First-principles data

Q: What does HSE06 give for a vacancy–hafnium defect pair (V$_\text{N}$–Hf$_\text{Al}$) in AlN (in its lowest form at each charge) (remark: not checked against measurements)?
A: The acceptor ionization energy (0/−) is 4.28 eV, the pressure derivative of the (0/-1) level position above the valence-band maximum is 8 meV/GPa and the d[E$_C$ − ε(0/-1)]/dP is 36 meV/GPa.

Task: estimate the r2SCAN with HSE06 band edges result for K on Ti's site in tetragonal BaTiO3 in P4mm (remark: the perfect host is probably unstable at 0 K; a charge may not be stable; the host's gap is unsure; the carriers probably lie mostly on the host's atoms).
Answer: (+/3−) level relative to the valence band maximum 0.88 eV and (+/3−) level's depth below the conduction band minimum 2.43 eV

Task: estimate the G0W0 from r2SCAN + r2SCAN+rVV10 relaxation energies result for an interstitial tungsten atom (W$_\text{i}$) in orthorhombic Sb$_2$Se$_3$ (remark: a lower state may be missing; spin-orbit coupling matters here, and is left out; less sure for a partly filled d or f shell; not converged with the cell's size; not checked against measurements).
Answer: acceptor ionization energy (0/−) 1.06 eV

Task: estimate the DD-RSH-CAM result for a germanium atom occupying a lanthanum lattice site (Ge$_\text{La}$) in rhombohedral AlLaO$_3$ in R$\bar{3}$c, rhombohedral (remark: r2SCAN misplaces the host's 4f levels; the host's gap may be too wide; this method missed its lab check).
Answer: (+/−) level relative to the valence band maximum 3.00 eV and (+/−) level's depth below the conduction band minimum 3.41 eV

Task: estimate the DD-RSH-CAM + a hydrogenic model with r2SCAN's band mass result for an iodine atom occupying a selenium lattice site (I$_\text{Se}$) in hexagonal CdSe (remark: spin-orbit coupling matters here, and is left out; this method missed its lab check).
Answer: (+/0) level relative to the valence band maximum 2.09 eV and donor ionization energy (+/0) 0.02 eV

Q: What does PBEsol on r2SCAN geometries give for an extra Ga atom in amorphous LaAlO3 (mean over cells' lowest sites) (remark: not checked against measurements; a learned potential made the glass; charge or spin leaves the guest in some cells)?
A: The (+/0) level relative to the valence band maximum is 3.29 eV.

Q: What does r2SCAN+rVV10 with HSE06 band edges give for a rhodium atom occupying a magnesium lattice site (Rh$_\text{Mg}$) in ordered Mg$_{0.5}$Zn$_{0.5}$Se in P$\bar{4}$m2, tetragonal (an ordered alloy) (remark: less sure for a partly filled d or f shell; a charge may not be stable; the host's gap may be too narrow)?
A: The (2+/+) level relative to the valence band maximum is 0.30 eV and the (2+/+) level's depth below the conduction band minimum is 2.64 eV.

Task: estimate the HSE06 result for a silicon atom occupying a magnesium lattice site (Si$_\text{Mg}$) in normal spinel Al$_2$MgO$_4$ (remark: the host's gap may be too narrow).
Answer: (2+/0) level relative to the valence band maximum 6.12 eV and (2+/0) level's depth below the conduction band minimum 1.06 eV